Relaxed structures from a DFT study of these cases:
- a Ga vacancy with added H near the interface of amorphous HfO2 on amorphous InGaZnO4
- a Ga vacancy near the interface of amorphous HfO2 on amorphous InGaZnO4

They can include metastable forms and reference structures, such as a clean host or a free molecule. Learned potentials proposed many of the starting structures, and made any amorphous part.

A periodic cell (Ga19Hf40In20O160Zn20, charge -3), relaxed in r2SCAN:
259
Lattice="11 0 0 0 11 0 0 0 26.3517" pbc="T T T"
O 7.862 1.082 0.059
O 6.012 8.397 0.121
In 1.691 9.317 0.263
O 5.168 0.087 0.445
O 4.332 5.695 0.426
O 3.406 8.265 0.648
Ga 0.776 4.34 0.71
O 10.27 5.561 0.843
In 9.528 2.115 0.947
Zn 5.176 2.021 1.019
O 0.173 7.928 1.136
O 7.562 9.814 1.538
Zn 6.903 7.446 1.596
O 7.108 5.397 1.705
In 4.84 9.566 1.809
O 0.675 10.289 1.836
In 1.81 1.05 1.9
In 9.627 9.536 1.881
O 0.642 2.822 1.955
O 1.769 5.365 1.969
Zn 7.218 0.61 2.118
O 3.589 2.158 2.204
Ga 8.927 5.5 2.24
In 3.588 6.591 2.186
O 6.575 2.421 2.336
O 8.716 7.443 2.273
Ga 0.618 6.779 2.517
O 9.21 0.848 2.697
O 9.161 3.651 2.661
O 3.159 10.472 2.706
O 5.292 7.74 2.785
Zn 2.925 3.794 2.893
Zn 6.156 4.179 2.996
O 1.967 7.844 3.101
O 5.772 10.854 3.431
O 4.452 4.912 3.459
O 10.404 5.919 3.624
Ga 1.644 9.643 3.566
Zn 4.127 0.905 3.744
In 0.033 3.817 3.802
Zn 8.143 2.397 3.905
O 10.234 9.253 3.91
O 1.176 0.586 4.089
O 1.93 3.983 4.539
O 7.61 5.948 4.495
In 9.049 7.584 4.548
In 10.162 0.295 4.667
In 5.67 7.166 4.764
Ga 6.731 10.353 4.904
O 6.699 3.226 4.989
O 3.541 6.806 5.003
O 7.199 8.621 4.952
O 8.107 0.633 5.247
O 10.145 2.603 5.211
O 2.313 9.527 5.306
O 3.664 1.668 5.436
In 3.521 4.809 5.601
Ga 7.203 4.765 5.862
Zn 5.35 2.108 6.12
In 1.985 0.475 6.177
O 5.567 5.547 6.232
Ga 2.905 8.048 6.182
O 5.884 0.045 6.394
O 9.816 7.461 6.476
O 10.952 10.625 6.522
O 4.721 8.444 6.686
Ga 10.63 3.057 6.962
Ga 7.713 0.964 7.107
Zn 0.121 8.699 7.274
O 0.049 4.771 7.426
O 8.245 4.82 7.364
O 1.718 7.479 7.434
O 0.971 1.88 7.606
O 3.138 4.376 7.564
Ga 9.662 6.041 7.615
Zn 5.539 6.926 7.643
Ga 4.765 10.075 7.559
O 6.446 2.233 7.703
O 9.169 2.162 7.754
O 3.001 10.493 7.831
O 8.45 10.584 8.051
Zn 1.732 5.699 8.277
In 10.381 0.419 8.502
O 7.127 7.313 8.641
In 7.774 3.429 8.965
O 0.355 9.639 9.029
Zn 2.113 2.158 9.102
O 4.541 6.28 9.074
O 5.733 10.379 9.078
Ga 4.129 4.481 9.233
O 9.942 6.727 9.26
In 7.571 9.174 9.253
Zn 5.559 1.347 9.493
Ga 2.176 9.674 9.503
O 3.979 2.574 9.56
O 6.049 4.37 10.072
O 2.464 5.15 10.063
O 3.701 8.816 10.151
O 2.206 0.368 10.316
O 7.23 1.857 10.311
O 10.063 1.242 10.4
In 6.105 6.57 10.432
O 8.835 4.033 10.705
Ga 9.396 5.819 10.699
O 1.413 8.211 10.842
O 9.031 9.463 10.79
O 1.414 2.709 10.905
O 6.408 8.727 11.134
Ga 4.924 9.842 11.052
Ga 10.807 8.901 11.304
O 5.155 0.596 11.426
In 8.427 0.583 11.441
Zn 0.65 0.919 11.474
In 3.434 1.671 11.541
Ga 1.636 4.422 11.495
O 10.924 5.335 11.639
O 7.91 6.493 11.571
Zn 6.907 3.316 11.691
Ga 2.932 7.863 11.802
O 4.495 6.678 11.969
O 0.14 10.312 12.41
In 9.934 3.325 12.477
O 3.367 3.637 12.505
In 8.118 8.577 12.548
O 10.136 7.73 12.696
Ga 4.411 5.084 12.836
O 3.939 9.224 12.758
O 8.186 2.198 12.918
O 6.116 4.393 13.125
O 7.819 10.606 13.181
O 0.218 1.903 13.313
O 1.164 4.394 13.419
O 2.076 6.914 13.374
O 2.837 1.034 13.469
Zn 7.556 5.788 13.511
Zn 5.302 8.05 13.519
Hf 0.115 6.205 13.598
O 9.343 4.905 13.785
O 7.047 7.604 13.956
Zn 10.935 10.979 14.114
Hf 1.999 2.71 14.172
Zn 3.083 10.272 14.319
O 4.281 5.611 14.615
Hf 7.803 1.025 14.703
O 1.852 8.88 15.078
O 6.135 2.329 15.157
Hf 2.93 7.123 15.334
O 9.448 0.177 15.401
Hf 5.558 4.242 15.392
O 4.639 8.175 15.373
O 7.261 5.252 15.547
O 10.571 6.168 15.588
O 9.057 2.645 15.654
O 3.578 2.97 15.683
O 0.985 0.23 15.755
O 0.926 2.781 15.826
O 6.558 10.917 15.917
Hf 9.174 4.61 15.963
O 2.055 5.448 16.148
O 4.008 10.684 16.051
Hf 4.895 1.352 16.491
Hf 10.529 1.464 16.668
Hf 5.695 9.22 16.736
Hf 1.107 9.59 16.889
O 7.393 8.146 16.983
Hf 2.092 3.538 17.318
O 2.288 7.769 17.293
O 10.638 8.152 17.252
O 10.862 4.319 17.418
O 5.473 4.398 17.379
Hf 0.634 6.34 17.415
O 8.366 4.871 17.817
O 4.992 7.501 17.936
O 10.444 10.646 17.898
O 5.99 1.554 18.133
Hf 6.643 6.225 18.11
O 3.581 2.344 18.196
Hf 8.928 8.8 18.189
O 9.376 2.064 18.282
O 2.324 10.282 18.293
O 1.117 2.002 18.369
O 5.114 9.972 18.617
O 2.091 5.146 18.68
O 7.927 10.472 18.691
Hf 3.489 8.544 19.036
Hf 5.262 3.31 19.189
Hf 9.806 3.916 19.177
O 8.02 7.255 19.232
O 10.576 6.081 19.269
Hf 9.553 0.546 19.611
Hf 2.545 0.918 19.573
O 5.764 5.41 19.706
Hf 6.274 0.276 19.821
O 1.614 7.838 19.793
O 9.922 8.809 20.038
O 6.841 2.623 20.234
O 4.534 1.336 20.368
O 8.566 4.855 20.425
Hf 1.334 5.799 20.417
O 0.408 0.243 20.557
O 2.926 10.016 20.633
O 9.606 2.336 20.748
O 0.387 4.046 20.688
O 4.213 7.67 20.703
O 4.128 3.875 20.782
Hf 9.22 6.75 20.856
O 8.071 0.241 21.022
Hf 0.716 9.197 21.071
O 2.221 2.021 21.319
O 5.954 9.933 21.501
Hf 4.639 5.764 21.579
Hf 0.322 2.276 21.836
Hf 7.632 3.62 21.773
O 0.091 6.998 21.796
O 7.905 7.827 21.915
O 2.518 5.968 22.013
Hf 4.096 2.372 22.295
O 6.462 5.231 22.27
Hf 4.115 9.263 22.254
Hf 7.864 9.792 22.428
O 2.013 8.727 22.623
O 10.053 9.565 22.586
O 3.994 0.273 22.836
O 8.866 5.497 22.813
O 6.152 2.49 22.882
O 5.043 7.402 23.105
O 4.102 4.309 23.203
O 8.747 2.824 23.295
O 0.551 0.822 23.434
O 0.391 3.414 23.506
Hf 1.472 6.988 23.457
Hf 7.199 6.713 23.56
O 8.479 0.091 24.049
O 7.19 8.77 24.138
O 3.206 2.154 24.285
Hf 9.632 4.428 24.371
Hf 10.369 10.419 24.397
O 3.932 9.297 24.499
O 6.086 0.331 24.553
Hf 7.284 2.011 24.564
O 0.048 6.024 24.605
O 2.898 6.358 24.712
Hf 4.086 0.274 24.863
O 5.845 5.847 24.891
O 0.567 8.631 24.909
Hf 1.145 2.07 24.974
Hf 3.914 4.35 25.164
O 8.464 6.381 25.195
Hf 4.542 7.43 25.297
O 8.109 3.676 25.552
O 5.466 3.069 25.748
Hf 7.221 10.047 25.797
O 10.774 0.79 25.927
O 10.653 3.305 25.911
Hf 10.106 7.273 25.882
O 9.255 9.252 25.934
O 2.167 3.706 26
O 2.345 0.392 26.098
Zn 6.686 4.777 26.291

A periodic cell (Ga19Hf40In20O160Zn20, charge +3, net moment 2 μB), relaxed in r2SCAN:
259
Lattice="11 0 0 0 11 0 0 0 26.3517" pbc="T T T"
O 8.001 1.195 0.037
O 6.135 8.518 0.135
In 1.742 9.413 0.322
O 4.386 5.879 0.44
O 5.258 0.21 0.499
Ga 0.805 4.437 0.699
O 3.487 8.403 0.711
O 10.29 5.647 0.753
Zn 5.237 2.166 1.046
In 9.653 2.166 0.995
O 0.179 8.01 1.141
O 7.668 9.939 1.522
O 7.17 5.475 1.611
Zn 6.925 7.505 1.617
In 1.881 1.139 1.945
O 0.686 2.91 1.948
In 9.688 9.557 1.92
In 4.914 9.691 1.882
O 0.73 10.368 1.895
O 1.798 5.476 1.956
Zn 7.286 0.717 2.112
O 3.639 2.27 2.224
Ga 8.989 5.57 2.159
In 3.627 6.702 2.254
O 8.716 7.5 2.324
O 6.613 2.5 2.423
Ga 0.653 6.881 2.54
O 9.192 3.738 2.634
O 9.238 0.938 2.731
O 5.35 7.833 2.82
O 3.232 10.588 2.789
Zn 2.926 3.909 2.854
Zn 6.205 4.312 2.897
O 2.004 7.942 3.12
O 4.508 4.976 3.451
O 5.859 10.956 3.45
O 10.421 5.998 3.607
Ga 1.704 9.743 3.58
Zn 4.251 1.08 3.749
In 0.04 3.899 3.798
Zn 8.146 2.531 3.96
O 10.226 9.283 3.967
O 1.187 0.685 4.103
O 1.939 4.083 4.524
In 10.145 0.371 4.619
O 7.546 5.964 4.612
In 9.011 7.601 4.557
In 5.711 7.188 4.811
Ga 6.755 10.402 4.945
O 3.605 6.852 4.971
O 7.191 8.661 5.029
O 6.724 3.226 5.146
O 10.084 2.706 5.192
O 8.115 0.662 5.321
O 3.704 1.833 5.444
O 2.27 9.58 5.359
In 3.579 4.813 5.547
Ga 7.137 4.783 5.992
In 2.027 0.609 6.103
Ga 2.95 8.084 6.131
Zn 5.381 2.15 6.21
O 5.852 0.064 6.442
O 5.491 5.559 6.385
O 10.958 10.674 6.437
O 9.726 7.492 6.548
O 4.677 8.444 6.845
Ga 10.548 3.102 6.945
Zn 0.184 8.761 6.856
Ga 7.656 0.968 7.158
O 1.692 7.529 7.337
O 0.933 1.936 7.495
O 2.967 4.538 7.527
O 10.832 4.827 7.504
O 8.133 4.871 7.542
Ga 4.721 10.127 7.617
Ga 9.472 6.137 7.725
O 9.148 2.168 7.786
Zn 5.423 6.91 7.807
O 2.968 10.654 7.849
O 6.427 2.228 7.852
Zn 1.481 5.718 7.941
O 8.386 10.561 8.094
In 10.352 0.379 8.324
O 7.082 7.237 8.75
O 0.309 9.511 8.797
Zn 2.067 2.047 9.005
In 7.883 3.397 9.106
Ga 3.735 4.516 9.219
O 5.67 10.408 9.171
In 7.443 9.176 9.286
O 4.438 6.237 9.366
Ga 2.132 9.707 9.425
Zn 5.579 1.412 9.546
O 3.907 2.701 9.524
O 9.926 6.742 9.476
O 3.689 8.785 9.926
O 2.183 5.405 10.134
Ga 10.645 8.386 10.135
O 2.054 0.348 10.272
O 10.177 0.954 10.281
O 6.309 4.358 10.284
O 7.336 1.788 10.384
In 6.21 6.44 10.581
Ga 2.995 7.12 10.573
O 1.348 2.745 10.699
O 1.379 8.203 10.726
O 9.182 3.958 10.809
O 9.067 9.219 10.778
Ga 9.48 5.739 10.99
O 6.261 8.602 11.111
Ga 4.81 9.863 11.073
O 4.932 0.729 11.347
In 8.574 0.508 11.486
Zn 0.646 0.908 11.488
In 3.276 1.889 11.53
Ga 1.4 4.355 11.596
Zn 6.692 3.174 11.774
O 7.979 6.472 11.839
O 0.06 5.803 12.013
O 4.277 6.534 12.057
O 3.153 3.854 12.328
In 7.82 8.532 12.596
O 3.996 9.446 12.703
In 9.574 3.194 12.809
O 10.324 0.793 12.925
O 7.417 10.551 12.911
O 2.099 0.92 13.035
O 7.83 2.122 12.996
O 0.575 3.442 13.115
Ga 4.3 4.982 13.109
O 6.05 4.247 13.349
Zn 4.696 7.887 13.469
O 9.683 8.311 13.559
O 9.101 4.969 13.911
Zn 7.298 5.82 13.852
Hf 10.665 6.632 13.878
Zn 2.857 10.27 13.916
O 6.617 7.648 14.142
Zn 10.217 10.15 14.074
O 1.647 5.553 14.333
Hf 1.089 1.986 14.446
O 1.205 7.853 14.447
Hf 7.101 0.813 14.52
O 1.052 9.28 14.569
O 4.383 5.09 14.94
O 5.289 1.774 15.19
O 10.277 2.658 15.28
O 4.267 7.714 15.346
O 8.673 10.851 15.33
Hf 5.812 3.683 15.538
O 5.967 10.388 15.499
O 0.379 0.408 15.583
O 1.901 5.62 15.627
O 2.308 2.762 15.693
O 7.771 2.504 15.751
O 10.288 6.083 15.79
O 2.977 10.713 15.793
Hf 9.238 4.297 15.95
O 7.23 5.152 15.941
Hf 5.976 8.484 16.143
Hf 9.63 1.127 16.5
Hf 3.83 6.172 16.59
Hf 1.232 9.849 16.736
Hf 4.627 0.422 16.759
O 7.767 7.997 16.888
O 4.626 4.037 17.183
O 2.418 7.774 17.234
O 10.822 8.308 17.151
O 0.292 4.195 17.285
Hf 0.634 6.444 17.291
Hf 2.228 3.361 17.546
O 5.417 6.923 17.517
O 4.923 9.577 17.719
O 8.875 4.738 17.835
O 10.508 10.69 17.773
Hf 7.313 6.035 17.977
O 6.007 1.278 18.088
O 3.579 1.854 18.118
O 2.412 5.38 18.165
Hf 9.112 8.891 18.167
O 9.485 2.072 18.256
O 2.338 10.362 18.313
O 8.088 10.581 18.629
O 1.227 2.258 18.879
Hf 3.465 8.598 18.933
Hf 5.348 3.093 19.081
Hf 10.351 3.799 19.14
O 6.349 4.824 19.117
O 10.899 6.111 19.16
O 8.387 7.234 19.214
Hf 9.895 0.527 19.66
Hf 2.702 0.873 19.748
O 1.605 8.098 19.733
Hf 6.648 0.456 19.928
O 3.844 6.865 20.036
O 10.006 9.202 19.999
O 7.036 2.468 20.193
Hf 1.754 6.089 20.268
O 4.725 1.366 20.405
O 8.969 4.706 20.364
O 3.531 9.935 20.482
O 0.767 0.184 20.574
O 10.044 2.315 20.675
O 4.347 3.908 20.673
O 0.816 4.257 20.658
Hf 9.447 6.591 20.881
O 8.399 0.31 21.046
Hf 0.695 9.233 21.17
O 6.204 10.007 21.414
O 2.465 2.043 21.456
Hf 7.758 3.697 21.664
Hf 4.6 5.746 21.681
O 0.27 7.092 21.688
O 8.169 7.841 21.847
Hf 0.61 2.531 21.885
O 6.57 5.322 22.036
O 2.549 5.977 22.102
Hf 4.3 2.434 22.335
Hf 4.338 9.451 22.336
Hf 8.086 9.784 22.387
O 2.241 8.83 22.534
O 8.948 5.538 22.716
O 5.148 7.527 22.686
O 10.223 9.566 22.652
O 4.213 0.374 22.889
O 6.345 2.576 22.852
O 8.958 2.913 23.135
O 4.217 4.358 23.2
Hf 7.275 6.796 23.437
O 0.653 0.973 23.453
Hf 1.598 7.122 23.471
O 0.58 3.595 23.555
O 8.618 0.162 24.004
O 7.231 8.853 24.038
O 3.342 2.227 24.331
Hf 9.755 4.515 24.317
Hf 10.512 10.54 24.44
Hf 7.543 2.027 24.453
O 0.131 6.16 24.53
O 4.111 9.387 24.522
O 6.212 0.467 24.604
O 3.028 6.504 24.677
O 5.872 6.04 24.79
O 0.707 8.753 24.918
Hf 4.213 0.383 24.963
Hf 1.272 2.154 25.018
O 8.544 6.489 25.068
Hf 3.96 4.489 25.2
O 8.145 3.785 25.349
Hf 4.618 7.563 25.441
Hf 10.17 7.372 25.819
Hf 7.335 10.134 25.781
O 5.465 3.307 25.867
O 10.698 3.366 25.89
O 9.332 9.334 25.879
O 10.911 0.849 25.97
O 2.231 3.833 26.017
O 2.45 0.474 26.144
Zn 6.774 4.883 26.166

A periodic cell (Ga19Hf40In20O160Zn20, charge +1), relaxed in r2SCAN:
259
Lattice="11 0 0 0 11 0 0 0 26.3517" pbc="T T T"
O 7.994 1.202 0.021
O 6.12 8.508 0.122
In 1.746 9.407 0.312
O 4.388 5.872 0.424
O 5.254 0.204 0.49
Ga 0.794 4.429 0.704
O 3.487 8.39 0.69
O 10.288 5.643 0.764
In 9.642 2.153 0.997
Zn 5.253 2.154 1.055
O 0.179 8.006 1.141
O 7.66 9.927 1.509
O 7.162 5.457 1.626
Zn 6.925 7.492 1.598
In 1.881 1.129 1.941
In 9.68 9.561 1.919
In 4.922 9.675 1.863
O 0.734 10.356 1.887
O 0.687 2.901 1.95
O 1.798 5.465 1.955
Zn 7.295 0.699 2.14
O 3.64 2.259 2.221
Ga 8.981 5.561 2.166
In 3.633 6.69 2.234
O 8.714 7.49 2.319
O 6.62 2.485 2.43
Ga 0.653 6.873 2.534
O 9.193 3.726 2.641
O 9.267 0.904 2.718
O 5.352 7.819 2.81
O 3.236 10.572 2.768
Zn 2.936 3.896 2.862
Zn 6.22 4.29 2.949
O 2.01 7.93 3.107
O 5.848 10.927 3.45
O 4.507 4.971 3.45
O 10.426 5.991 3.608
Ga 1.715 9.729 3.572
Zn 4.252 1.057 3.744
In 0.045 3.893 3.799
Zn 8.156 2.516 3.979
O 10.228 9.27 3.96
O 1.197 0.666 4.096
O 1.944 4.08 4.524
In 10.154 0.355 4.623
O 7.56 5.957 4.609
In 9.02 7.591 4.561
In 5.715 7.183 4.805
Ga 6.752 10.392 4.944
O 3.609 6.85 4.967
O 7.198 8.654 5.019
O 6.711 3.252 5.118
O 10.094 2.693 5.185
O 8.11 0.67 5.291
O 2.288 9.565 5.347
O 3.707 1.82 5.429
In 3.579 4.821 5.557
Ga 7.151 4.785 6.003
In 2.035 0.586 6.101
Ga 2.955 8.071 6.141
Zn 5.376 2.148 6.209
O 5.849 0.061 6.428
O 5.51 5.575 6.379
O 10.965 10.648 6.434
O 9.734 7.472 6.551
O 4.687 8.441 6.835
Ga 10.566 3.086 6.946
Zn 0.195 8.736 6.882
Ga 7.663 0.964 7.148
O 1.696 7.484 7.323
O 0.952 1.918 7.47
O 3.014 4.52 7.534
O 10.864 4.811 7.497
O 8.155 4.859 7.545
Ga 4.733 10.121 7.622
Ga 9.503 6.117 7.738
O 6.441 2.231 7.823
O 9.147 2.163 7.751
Zn 5.452 6.923 7.81
O 2.983 10.655 7.841
Zn 1.517 5.683 8.026
O 8.388 10.52 8.022
In 10.343 0.356 8.325
O 7.108 7.245 8.747
O 0.335 9.496 8.8
Zn 2.133 1.997 8.96
In 7.9 3.375 9.121
Ga 3.808 4.498 9.229
O 5.7 10.403 9.156
In 7.47 9.184 9.299
O 4.459 6.247 9.352
Zn 5.583 1.401 9.55
O 3.951 2.676 9.505
O 9.963 6.713 9.487
Ga 2.151 9.718 9.467
O 3.72 8.788 9.919
O 2.208 5.41 10.092
Ga 10.672 8.369 10.144
O 10.091 0.97 10.223
O 6.286 4.37 10.247
O 2.082 0.351 10.287
O 7.308 1.796 10.387
O 1.381 2.768 10.592
In 6.234 6.446 10.58
Ga 3.027 7.118 10.563
O 1.411 8.193 10.721
O 9.161 3.958 10.828
O 9.093 9.185 10.77
Ga 9.502 5.728 11.024
O 6.295 8.605 11.124
Ga 4.831 9.855 11.096
O 4.949 0.707 11.352
Zn 0.59 1.035 11.403
In 8.583 0.53 11.504
In 3.269 1.842 11.523
Ga 1.407 4.336 11.559
Zn 6.666 3.18 11.76
O 7.988 6.463 11.843
O 0.102 5.775 12.008
O 4.293 6.532 12.036
O 3.167 3.852 12.263
In 7.884 8.522 12.618
O 4.001 9.419 12.704
O 10.351 0.761 12.943
In 9.549 3.183 12.855
O 7.447 10.539 12.927
O 7.803 2.121 13.002
O 0.561 3.318 12.972
O 2.235 0.942 13.117
Ga 4.279 4.981 13.09
O 6.047 4.264 13.34
Zn 4.741 7.877 13.455
O 9.756 8.264 13.547
O 9.133 4.973 13.928
Zn 7.337 5.831 13.857
Hf 10.817 6.575 13.923
Zn 2.879 10.259 13.932
Zn 10.265 10.111 14.007
O 6.638 7.656 14.153
Hf 1.1 1.972 14.393
O 1.515 5.397 14.446
Hf 7.117 0.822 14.531
O 1.302 7.863 14.45
O 1.077 9.294 14.605
O 4.383 5.131 14.909
O 5.297 1.8 15.2
O 10.278 2.688 15.246
O 4.272 7.76 15.331
O 8.679 10.862 15.353
Hf 5.81 3.719 15.517
O 5.962 10.412 15.513
O 0.407 0.437 15.61
O 7.78 2.518 15.75
O 2.317 2.708 15.678
O 1.909 5.516 15.826
O 10.252 6.137 15.84
O 3.006 10.678 15.832
O 7.23 5.171 15.942
Hf 9.271 4.323 15.972
Hf 5.965 8.511 16.163
Hf 9.651 1.153 16.474
Hf 3.776 6.223 16.526
Hf 4.617 0.465 16.744
Hf 1.232 9.865 16.738
O 7.759 8.012 16.889
O 4.609 4.075 17.158
O 10.831 8.329 17.171
O 0.22 4.183 17.294
Hf 0.646 6.463 17.287
O 2.43 7.835 17.258
Hf 2.202 3.429 17.471
O 5.389 6.956 17.519
O 4.933 9.622 17.755
O 10.478 10.699 17.781
O 8.824 4.721 17.861
Hf 7.28 6.048 17.966
O 5.994 1.313 18.099
O 3.562 1.915 18.104
Hf 9.105 8.899 18.157
O 9.467 2.064 18.257
O 2.385 5.407 18.261
O 2.319 10.395 18.338
O 8.05 10.565 18.659
O 1.228 2.326 18.874
Hf 3.471 8.624 18.933
Hf 5.312 3.119 19.065
Hf 10.324 3.802 19.143
O 6.314 4.848 19.126
O 10.88 6.11 19.172
O 8.375 7.237 19.204
Hf 9.855 0.53 19.653
Hf 2.661 0.928 19.717
O 1.599 8.094 19.742
Hf 6.612 0.468 19.922
O 9.993 9.2 20.006
O 3.871 6.925 20.081
O 7.001 2.484 20.199
Hf 1.736 6.083 20.257
O 4.689 1.387 20.397
O 8.947 4.718 20.384
O 3.482 9.958 20.503
O 0.733 0.212 20.567
O 10.011 2.317 20.673
O 4.33 3.929 20.685
O 0.765 4.273 20.703
Hf 9.437 6.604 20.868
O 8.36 0.327 21.055
Hf 0.698 9.25 21.15
O 6.175 10.004 21.414
O 2.436 2.06 21.466
Hf 7.728 3.706 21.657
Hf 4.587 5.769 21.685
O 0.248 7.112 21.701
O 8.146 7.847 21.841
Hf 0.576 2.539 21.881
O 6.557 5.342 22.04
O 2.535 5.981 22.101
Hf 4.275 2.45 22.325
Hf 4.31 9.469 22.329
Hf 8.072 9.789 22.378
O 2.217 8.838 22.55
O 10.21 9.578 22.644
O 8.938 5.559 22.733
O 5.114 7.538 22.76
O 4.197 0.387 22.888
O 6.321 2.586 22.858
O 8.94 2.921 23.128
O 4.201 4.367 23.205
Hf 7.276 6.802 23.447
O 0.639 0.971 23.456
Hf 1.576 7.122 23.458
O 0.556 3.59 23.567
O 8.61 0.166 24
O 7.234 8.858 24.041
O 3.323 2.236 24.332
Hf 9.739 4.518 24.316
Hf 7.533 2.03 24.447
Hf 10.501 10.536 24.433
O 0.118 6.159 24.538
O 4.088 9.409 24.526
O 6.204 0.467 24.595
O 3.005 6.503 24.682
O 5.876 6.028 24.79
O 0.693 8.751 24.918
Hf 4.207 0.398 24.96
Hf 1.254 2.153 25.017
O 8.534 6.498 25.088
Hf 3.946 4.484 25.2
O 8.124 3.794 25.341
Hf 4.613 7.563 25.391
Hf 10.164 7.373 25.827
Hf 7.327 10.139 25.784
O 5.447 3.293 25.868
O 10.679 3.362 25.898
O 9.327 9.335 25.878
O 10.903 0.844 25.97
O 2.215 3.831 26.016
O 2.444 0.478 26.144
Zn 6.749 4.873 26.182
